{"compound": "amorphous mixed oxide of indium, gallium and zinc in the atomic proportions 1:1:2", "system": "O atom (bonded to 1 In, 1 Ga and 2 Zn; 3.16 Å from the defect) at an O vacancy holding one H (charge +1; as H on metal; the missing O was bonded to 1 In, 1 Ga and 2 Zn; nearest metals Zn at 1.9 Å, Zn at 1.9 Å, In at 2.3 Å, Ga at 2.9 Å and Ga at 3.6 Å)", "method": "r2SCAN", "remark": "such values missed their lab check; a learned potential made the glass", "quadrupole coupling C_Q of ¹⁷O [MHz]": 3.95, "field-gradient asymmetry η": 0.44}
{"compound": "gas-phase reaction WCl5 + Si(OH)(NH2)3 → W(OSi(NH2)3)Cl4 + HCl", "system": "second reactant: a molecular model of a silanol on nitride; surface modeled: silicon nitride", "method": "r²SCAN-D4//ωB97X-D3(BJ)", "remark": "not checked against measurements; strong spin-orbit coupling is left out", "reaction enthalpy at 298 K [kJ/mol]": -59.0}
{"compound": "adsorbed TaF4 on ε-TaN(10-11) (N termination)", "method": "RPBE//rev-vdW-DF2", "remark": "the same calculation in rev-vdW-DF2 missed its lab check", "adsorption energy (negative if bound) [eV]": -3.12, "formation energy (against Ta(s), HF(g) and H2(g)) [eV]": -6.14}
{"compound": "splitting of IrCl(CO)2* into IrCl(CO)* + CO* on the mixed aluminum/iridium-terminated IrAl(110) surface", "method": "harmonic transition-state theory on optB88-vdW//rev-vdW-DF2", "remark": "the same calculation in rev-vdW-DF2 missed its lab check on barriers; the barrier may be too low, as DFT didn't follow the whole path", "log10 of the forward rate constant in s⁻¹ (200 °C)": 11.3, "log10 of the forward rate constant in s⁻¹ (300 °C)": 11.5, "log10 of the forward rate constant in s⁻¹ (400 °C)": 11.7, "log10 of the backward rate constant in s⁻¹ (300 °C, per site at unit coverages)": 4.9}
{"compound": "reaction of [HfF(OH)(H2O)5]²⁺ with HF in water to give [HfF2(H2O)6]²⁺", "method": "PBE0-D3(BJ)/SMD//B3LYP-D4 with no outer waters", "remark": "not checked against measurements, and ωB97M-V/SMD's mean absolute error on binding constants is 8.1 log units", "log10 of the equilibrium constant at 25 °C": 7.3}
{"compound": "gaseous ZrEt", "system": "name: ethylzirconium", "method": "ωB97M-V//ωB97X-D3(BJ)", "remark": "a ground state's spin is unsure", "ground-state spin multiplicity": 2}
{"compound": "transition state in the aqueous cleavage of the Si-O bond of Si(CH3)3-OSiH3 (a cluster model of a low-k organosilicate) by H2F3⁻", "system": "3 further explicit waters, etchant at 1 mol/L, direct path with no adduct; at this point: Si-F forms, Si-O breaks and 2 H transfers", "method": "B3LYP-D4/C-PCM", "Si-O distance (bond to the leaving group) [Å]": 1.882, "magnitude of the imaginary frequency [cm-1]": 168, "Si-F distance (forming bond) [Å]": 2.078, "angle between the forming bond and the bond to the leaving group [degrees]": 178}
{"compound": "gaseous Rh(hfac)(C2H4)2", "system": "name: bis(ethylene)(hexafluoroacetylacetonato)rhodium", "method": "ωB97M-V//ωB97X-D3(BJ)", "remark": "not checked against measurements", "vertical ionization energy [eV]": 8.10, "adiabatic ionization energy [eV]": 7.79, "vertical electron affinity [eV]": 1.06, "adiabatic electron affinity [eV]": 1.52, "anion vertical detachment energy [eV]": 1.88}